Computed values

Within HISS, a hafnium-site vacancy in ordered Hf₀.₅Zr₀.₅O₂ (Pc) (spin magnetic moments of 1 and 0 μB in charge states -3 and -4, respectively) (remark: one charge is never the lowest (negative U); the host also self-traps holes; from an extrapolated curve; such barriers missed their lab check, and real ones can be far lower) is found to have a classical thermal barrier for hole capture from the 1D configuration-coordinate model, starting charge state -4 of 0.06 eV. Within DD-r2SCAN, an osmium dopant on a gallium site in cubic GaAs (spin magnetic moments of 1 and 2 μB in charge states 0 and -1, respectively) (remark: the spin is unsure; such barriers missed their lab check, and real ones can be far lower) is found to have a classical electron-capture energy barrier from the crossing of the configuration-coordinate curves, initial charge 0 of 0.00 eV, an electron capture barrier from Marcus theory (initial charge state 0) of 0.00 eV and a hole capture barrier from Marcus theory (initial charge state -1) of 2.03 eV. Mg on Si's site next to Ti on Si's site in 4H-SiC (P63mc) (on the quasi-cubic site of Si and the quasi-cubic site of Si, net spin 1 μB at charge -1 and 0 μB at charge -2) was studied in HSE06 (remark: such barriers missed their lab check, and real ones can be far lower), where its classical electron-capture energy barrier from the crossing of the configuration-coordinate curves, initial charge -1 equals 1.48 eV, its electron capture barrier from Marcus theory (initial charge state -1) equals 1.89 eV and its hole capture barrier from Marcus theory (initial charge state -2) equals 0.37 eV. Within HSE06, interstitial fluorine neighboring a lithium dopant on a zinc site in ZnGaInO₄ (P2/m) (no cation disorder, net spin moment per supercell 1 μB in charge state -1 and 0 μB in charge state -2) (remark: the pair isn't bound at some charges; from an extrapolated curve; such barriers missed their lab check, and real ones can be far lower) is found to have a classical thermal barrier for hole capture from the 1D configuration-coordinate model, starting charge state -2 of 0.12 eV. Within r2SCAN, substitutional chlorine in cubic diamond (C) (spin magnetic moments of 3 and 2 μB in charge states 0 and -1, respectively) (remark: the spin is unsure; from an extrapolated curve; such barriers missed their lab check, and real ones can be far lower) is found to have a classical electron-capture energy barrier from the crossing of the configuration-coordinate curves, initial charge 0 of 0.20 eV. Interstitial nitrogen neighboring substitutional bismuth in diamond cubic Si (spin magnetic moments of 0 and 1 μB in charge states +2 and +1, respectively) was studied in HSE06 (remark: such barriers missed their lab check, and real ones can be far lower), where its classical thermal barrier for hole capture from the 1D configuration-coordinate model, starting charge state +1 equals 0.00 eV and its hole capture barrier from Marcus theory (initial charge state +1) equals 0.00 eV. Within DD-r2SCAN, an oxygen-site vacancy neighboring a tin dopant on an indium site in cubic In₂O₃ (6-fold O-coordinated In site, mean distance 2.19 Å, total magnetic moment 1 μB for q = +2 and 0 μB for q = +1) (remark: one charge is never the lowest (negative U); the pair isn't bound at some charges; the host also self-traps holes; such barriers missed their lab check, and real ones can be far lower) is found to have a classical thermal barrier for hole capture from the 1D configuration-coordinate model, starting charge state +1 of 0.73 eV. Interstitial copper neighboring a lanthanum dopant on a hafnium site in monoclinic HfO₂ (spin-polarized, total moment 0 μB at charge state +2 and 1 μB at charge state +1, not the lowest-energy structure but a metastable one at charge state +1) was studied in HISS (remark: the host also self-traps holes; such barriers missed their lab check, and real ones can be far lower), where its classical thermal barrier for hole capture from the 1D configuration-coordinate model, starting charge state +1 equals 0.00 eV and its hole capture barrier from Marcus theory (initial charge state +1) equals 0.00 eV. Within HISS, a chromium dopant on a silicon site in Si₂N₂O (Cmc2₁) (spin magnetic moments of 1 and 2 μB in charge states +1 and 0, respectively) (remark: such barriers missed their lab check, and real ones can be far lower) is found to have a classical thermal barrier for hole capture from the 1D configuration-coordinate model, starting charge state 0 of 0.00 eV and a hole capture barrier from Marcus theory (initial charge state 0) of 0.00 eV. Within r2SCAN, a palladium dopant on a magnesium site in MgO (Fm3̄m) (spin magnetic moments of 0 and 1 μB in charge states +2 and +1, respectively) (remark: the carrier changes its orbital on the way; from an extrapolated curve; such barriers missed their lab check, and real ones can be far lower) is found to have a classical electron-capture energy barrier from the crossing of the configuration-coordinate curves, initial charge +2 of 2.09 eV. Within r2SCAN, a copper dopant on an yttrium site in bixbyite Y₂O₃ (Y site type: 6 × O at mean 2.28 Å, spin polarization 2 μB at q = 0 and 1 μB at q = -1, metastable minimum used for q = -1) (remark: the host also self-traps holes; from an extrapolated curve; such barriers missed their lab check, and real ones can be far lower) is found to have a classical thermal barrier for hole capture from the 1D configuration-coordinate model, starting charge state -1 of 0.06 eV. Within HISS, a scandium dopant on a cerium site in ceria (CeO₂) (spin magnetic moments of 3 and 2 μB in charge states +2 and +1, respectively) (remark: the same atoms are lower as another defect; the carrier changes its orbital on the way; a real capture probably passes through an excited state; from an extrapolated curve; such barriers missed their lab check, and real ones can be far lower) is found to have a classical electron-capture energy barrier from the crossing of the configuration-coordinate curves, initial charge +2 of 0.71 eV. Within HSE06, As on O's site in monoclinic ZrO2 (P21/c) (on the O site with 3 Zr neighbours at a mean 2.09 Å, net spin 0 μB at charge +3 and 1 μB at charge +2, in a metastable form at charge +3) (remark: it has rearranged away from the named sites; one charge is never the lowest (negative U); such barriers missed their lab check, and real ones can be far lower) is found to have a classical electron-capture energy barrier from the crossing of the configuration-coordinate curves, initial charge +3 of 0.59 eV and an electron capture barrier from Marcus theory (initial charge state +3) of 0.13 eV. Within HSE06, a calcium dopant on a tin site in rutile SnO₂ (spin-polarized, total moment 2 μB at charge state +2 and 3 μB at charge state +1, not the lowest-energy structure but a metastable one at charge state +2) (remark: may be a broken-symmetry spin state; the spin is unsure; one charge would lose its carrier to a band; the carrier's state changes on the way, so the curve is extrapolated; the carrier changes its orbital on the way; from an extrapolated curve; such barriers missed their lab check, and real ones can be far lower) is found to have a classical electron-capture energy barrier from the crossing of the configuration-coordinate curves, initial charge +2 of 0.59 eV and an electron capture barrier from Marcus theory (initial charge state +2) of 0.77 eV. Within r2SCAN, a zirconium-site vacancy in zircon-type ZrSiO₄ (spin magnetic moments of 2 and 1 μB in charge states +2 and +1, respectively) (remark: the spin is unsure; from an extrapolated curve; such barriers missed their lab check, and real ones can be far lower) is found to have a classical thermal barrier for hole capture from the 1D configuration-coordinate model, starting charge state +1 of 0.13 eV and a hole capture barrier from Marcus theory (initial charge state +1) of 0.13 eV. Be on Ga's site next to Sc on Ga's site in wurtzite GaN (P63mc) (net spin 1 μB at charge 0 and 0 μB at charge -1) was studied in HSE06 (remark: such barriers missed their lab check, and real ones can be far lower), where its classical electron-capture energy barrier from the crossing of the configuration-coordinate curves, initial charge 0 equals 1.34 eV. Within HISS, Ge on Si's site next to interstitial Na in α-quartz SiO2 (P3221) (net spin 1 μB at charge 0 and 0 μB at charge -1, in a metastable form at charge 0) (remark: it has rearranged away from the named sites; one charge is never the lowest (negative U); such barriers missed their lab check, and real ones can be far lower) is found to have a classical electron-capture energy barrier from the crossing of the configuration-coordinate curves, initial charge 0 of 1.16 eV, an electron capture barrier from Marcus theory (initial charge state 0) of 1.28 eV and a hole capture barrier from Marcus theory (initial charge state -1) of 1.82 eV. C on La's site in hexagonal La2O3 (P-3m1) (net spin 0 μB at charge -1 and 1 μB at charge -2, in a metastable form at charge -1) was studied in HSE06 (remark: it has rearranged away from the named sites; one charge is never the lowest (negative U); the same atoms are lower as another defect; from an extrapolated curve; such barriers missed their lab check, and real ones can be far lower), where its classical electron-capture energy barrier from the crossing of the configuration-coordinate curves, initial charge -1 equals 0.03 eV and its electron capture barrier from Marcus theory (initial charge state -1) equals 0.04 eV. Within r2SCAN, a tin dopant on a phosphorus site in 3C-GaP (spin magnetic moments of 2 and 1 μB in charge states +1 and 0, respectively) (remark: the spin is unsure; from an extrapolated curve; such barriers missed their lab check, and real ones can be far lower) is found to have a classical thermal barrier for hole capture from the 1D configuration-coordinate model, starting charge state 0 of 0.00 eV and a hole capture barrier from Marcus theory (initial charge state 0) of 0.00 eV. An arsenic dopant on a selenium site in zincblende ZnSe (spin magnetic moments of 1 and 0 μB in charge states 0 and -1, respectively) was studied in HSE06 (remark: the carrier changes its orbital on the way; such barriers missed their lab check, and real ones can be far lower), where its classical electron-capture energy barrier from the crossing of the configuration-coordinate curves, initial charge 0 equals 0.72 eV, its electron capture barrier from Marcus theory (initial charge state 0) equals 1.45 eV and its hole capture barrier from Marcus theory (initial charge state -1) equals 0.03 eV. Within r2SCAN, a gallium-site vacancy neighboring a sulfur dopant on an oxygen site in β-Ga₂O₃ (C2/m) (on a 4-coordinated Ga (⟨Ga–O⟩ = 1.84 Å) and a 4-coordinated O (⟨O–Ga⟩ = 2.01 Å), M = 1 μB (q = +2) and 0 μB (q = +1), metastable structure at q = +2, +1) (remark: it has rearranged away from the named sites; one charge is never the lowest (negative U); the same atoms are lower as another defect; the host also self-traps holes; such barriers missed their lab check, and real ones can be far lower) is found to have a classical thermal barrier for hole capture from the 1D configuration-coordinate model, starting charge state +1 of 0.01 eV and a hole capture barrier from Marcus theory (initial charge state +1) of 0.01 eV. A copper dopant on a gallium site in CuAu-I ordered In₀.₅Ga₀.₅As (P4̄m2) (spin magnetic moments of 1 and 0 μB in charge states -1 and -2, respectively) was studied in HISS (remark: such barriers missed their lab check, and real ones can be far lower), where its classical electron-capture energy barrier from the crossing of the configuration-coordinate curves, initial charge -1 equals 0.23 eV, its electron capture barrier from Marcus theory (initial charge state -1) equals 0.24 eV and its hole capture barrier from Marcus theory (initial charge state -2) equals 0.43 eV. A nitrogen dopant on an oxygen site in anatase TiO₂ (I4₁/amd) (spin-polarized, total moment 2 μB at charge state +3 and 1 μB at charge state +2, not the lowest-energy structure but a metastable one at charge state +3) was studied in HISS (remark: one charge is never the lowest (negative U); a lower electronic state was found; one vibration describes it poorly; such barriers missed their lab check, and real ones can be far lower), where its classical electron-capture energy barrier from the crossing of the configuration-coordinate curves, initial charge +3 equals 0.22 eV and its electron capture barrier from Marcus theory (initial charge state +3) equals 0.08 eV. Within HSE06, Ga on Zn's site next to a vacancy of O in wurtzite ZnO (P63mc) (net spin 0 μB at charge +3 and 1 μB at charge +2, in a metastable form at charge +3) (remark: one charge is never the lowest (negative U); the pair isn't bound at some charges; such barriers missed their lab check, and real ones can be far lower) is found to have a classical thermal barrier for hole capture from the 1D configuration-coordinate model, starting charge state +2 of 0.00 eV. A lanthanum dopant on a calcium site in α-CaF₂ (spin magnetic moments of 0 and 1 μB in charge states -1 and -2, respectively) was studied in HSE06 (remark: a lower electronic state was found; such barriers missed their lab check, and real ones can be far lower), where its classical electron-capture energy barrier from the crossing of the configuration-coordinate curves, initial charge -1 equals 0.23 eV and its electron capture barrier from Marcus theory (initial charge state -1) equals 0.23 eV. Within DD-r2SCAN, Sn on Al's site in alpha-Al2O3 (R-3c) (net spin 0 μB at charge +1 and 1 μB at charge 0) (remark: one charge is never the lowest (negative U); from an extrapolated curve; such barriers missed their lab check, and real ones can be far lower) is found to have a classical electron-capture energy barrier from the crossing of the configuration-coordinate curves, initial charge +1 of 0.14 eV. Within r2SCAN, antisite phosphorus on the indium sublattice in zincblende InP (F4̄3m) (spin-polarized, total moment 1 μB at charge state +1 and 0 μB at charge state 0, not the lowest-energy structure but a metastable one at charge state 0) (remark: such barriers missed their lab check, and real ones can be far lower) is found to have a classical electron-capture energy barrier from the crossing of the configuration-coordinate curves, initial charge +1 of 0.00 eV, an electron capture barrier from Marcus theory (initial charge state +1) of 0.00 eV, a classical thermal barrier for hole capture from the 1D configuration-coordinate model, starting charge state 0 of 0.81 eV and a hole capture barrier from Marcus theory (initial charge state 0) of 0.65 eV. A chromium dopant on an aluminum site in B3 AlAs (spin magnetic moments of 2 and 3 μB in charge states +1 and 0, respectively) was studied in r2SCAN (remark: may be a broken-symmetry spin state; from an extrapolated curve; such barriers missed their lab check, and real ones can be far lower), where its classical electron-capture energy barrier from the crossing of the configuration-coordinate curves, initial charge +1 equals 1.83 eV and its classical thermal barrier for hole capture from the 1D configuration-coordinate model, starting charge state 0 equals 0.08 eV. A magnesium dopant on a germanium site in α-quartz GeO₂ (spin-polarized, total moment 0 μB at charge state 0 and 1 μB at charge state -1, not the lowest-energy structure but a metastable one at charge state 0) was studied in HISS (remark: it has rearranged away from the named sites; a lower electronic state was found; one vibration describes it poorly; such barriers missed their lab check, and real ones can be far lower), where its classical thermal barrier for hole capture from the 1D configuration-coordinate model, starting charge state -1 equals 0.25 eV. Within DD-r2SCAN, an aluminum-site vacancy neighboring a calcium dopant on an aluminum site in 2H-AlN (spin-polarized, total moment 2 μB at charge state -2 and 1 μB at charge state -3, not the lowest-energy structure but a metastable one at charge state -2) (remark: the pair isn't bound at some charges; the carrier changes its orbital on the way; from an extrapolated curve; such barriers missed their lab check, and real ones can be far lower) is found to have a classical electron-capture energy barrier from the crossing of the configuration-coordinate curves, initial charge -2 of 1.91 eV and a classical thermal barrier for hole capture from the 1D configuration-coordinate model, starting charge state -3 of 2.01 eV. Vanadium (V, which isn't a vacancy) on Ga's site in zinc-blende GaSb (F-43m) (net spin 2 μB at charge 0 and 3 μB at charge -1) was studied in HISS (remark: from an extrapolated curve; such barriers missed their lab check, and real ones can be far lower), where its classical electron-capture energy barrier from the crossing of the configuration-coordinate curves, initial charge 0 equals 0.67 eV. Within HSE06, an aluminum dopant on a scandium site in C-type Sc₂O₃ (6-fold O-coordinated Sc site, mean distance 2.12 Å, total magnetic moment 0 μB for q = 0 and 1 μB for q = -1) (remark: from an extrapolated curve; such barriers missed their lab check, and real ones can be far lower) is found to have a classical electron-capture energy barrier from the crossing of the configuration-coordinate curves, initial charge 0 of 0.24 eV and an electron capture barrier from Marcus theory (initial charge state 0) of 0.25 eV.